1. m-HfO$_{2}$, complex of a Ti dopant on a Hf site and a Sr dopant on a Hf site: HSE binding energy of the complex for Fermi level in the middle of the gap (positive if bound) 0.49 eV, binding energy of the complex for Fermi level at the conduction band minimum (positive if bound) -0.58 eV